Calculated properties

Calculations on the ScTi₉N₉(0 0 1) surface in P1̄ (terminated by 2 Ti over 2 N) with DFT-r2SCAN yield a vacuum work function of 3.34 eV.

With DFT-r2SCAN, we obtain for the SrMnRhGe₂(0 0 1) surface in I4̄m2 (terminated by Ge over MnRh) a vacuum work function of 4.76 eV.

With DFT-r2SCAN, we obtain for the MgGa₅O₈(1 1 1) surface in F4̄3m (terminated by a half layer of Ga over Mg) a vacuum work function of 3.39 eV.

With DFT-r2SCAN, we obtain for the Y₃Pd₅(1 1 0) surface in Cmcm (terminated by a half layer of Pd over Y) a vacuum work function of 3.67 eV.

With DFT-r2SCAN, we obtain for the Ba₃Al₂SnSi(0 0 1) surface in Imm2 (terminated by Ba over Si) a vacuum work function of 1.70 eV.

With DFT-r2SCAN, we obtain for the alpha-IrSn₄(101̄1) surface (terminated by 3 Sn (out of 4 Sn) over Sn) a vacuum work function of 4.23 eV.

With DFT-r2SCAN, we obtain for the (100) surface of ScZrIn2 in P4/mmm (ending in 2 In over ScZr) a vacuum work function of 4.16 eV.

Calculations on the Sc₅IrIn₄(1 0 5) surface in P4/mmm (terminated by Sc over Sc₃IrIn₄) with DFT-r2SCAN yield a vacuum work function of 3.95 eV.

Calculations on the Ca₅Pd₂Au(0 0 1) surface in I4/mcm (terminated by Au over 2 Ca) with DFT-r2SCAN yield a vacuum work function of 3.30 eV.

With DFT-r2SCAN, we obtain for the (111) surface of CaAu5 in F-43m (ending in Au over Au and Ca) a vacuum work function of 4.62 eV.

Calculations on the La₃IrAl₃Si₂(0001) surface in P6̄2m (terminated by La₃Ir over Al₃Si₂) with DFT-r2SCAN yield a vacuum work function of 2.89 eV.

With DFT-r2SCAN, we obtain for the TbPt₄In(1 1 0) surface in F4̄3m (terminated by a half layer of Pt over TbPt₂In) a vacuum work function of 4.23 eV.

With DFT-r2SCAN, we obtain for the (11-20) surface of Ca3TaO6 in R-3 (ending in O over 2 Ca) a vacuum work function of 4.59 eV.

With r²SCAN+rVV10, we obtain for the Sb₁₆Te₃(101̄4) surface in R3̄m (terminated by Te over Sb) a vacuum work function of 4.35 eV.

With r²SCAN+rVV10, we obtain for the Ba₃O(0 1 0) surface in Cmme (terminated by Ba over Ba and O) a vacuum work function of 2.84 eV.

Calculations on the Tm₃Ni₆Al₂(2 1 1) surface in Im3̄m (terminated by Tm over Ni (out of 3 Ni), Ni₆Al (out of Ni₆Al₂) and 2 Tm) with DFT-r2SCAN yield a vacuum work function of 3.50 eV.

Calculations on the YCuAgIn(1 0 0) surface in F4̄3m (terminated by a half layer of CuAg over YIn) with DFT-r2SCAN yield a vacuum work function of 3.94 eV.

With DFT-r2SCAN, we obtain for the BaPt₅(101̄1) surface in P6/mmm (terminated by Pt over Pt and BaPt₂) a vacuum work function of 4.61 eV.

Calculations on the La₂Pd₄InGa₃(0 0 1) surface in P4̄m2 (terminated by a half layer of Pd over InGa) with DFT-r2SCAN yield a vacuum work function of 4.22 eV.

Calculations on the (110) surface of B2 RhAl in Pm-3m (ending in RhAl over RhAl) with DFT-r2SCAN yield a vacuum work function of 4.93 eV.

With DFT-r2SCAN, we obtain for the (100) surface of CaGa4 in C2/m (ending in Ga over CaGa2) a vacuum work function of 3.93 eV.

Calculations on a (1 1 1)-oriented surface of gupeiite (Fe₃Si) (terminated by Fe over Si) with DFT-r2SCAN yield a vacuum work function of 3.83 eV.

Calculations on the Y₄Ni₆Al₂₃(2 0 1̄) surface in C2/m (terminated by Al over Al and Al) with DFT-r2SCAN yield a vacuum work function of 4.29 eV.

Calculations on the SrAl₂H₂(011̄1) surface in P3̄m1 (terminated by H over Al) with DFT-r2SCAN yield a vacuum work function of 3.67 eV.